First-principles data

Pd3AuTe6 [R3, No. 146] was studied in r2SCAN+rVV10, where its bandwidth of hyperbolic dispersion equals 0.00 eV and its average interband ε₂ between 800 and 2500 nm equals 46.
actinium oxychloride [P4/nmm, No. 129] was studied in DFT-r2SCAN, where its second-order elastic constant C11 equals 131 GPa, its second-order elastic constant C12 equals 43.9 GPa, its second-order elastic constant C13 equals 51.4 GPa, its second-order elastic constant C33 equals 92.1 GPa, its second-order elastic constant C44 equals 29.1 GPa and its second-order elastic constant C66 equals 52.2 GPa.